Simulation summary

r2SCAN+rVV10 gives MgZnSn2P4O16 (C2/m) an effective mass of electrons of 0.49 m0.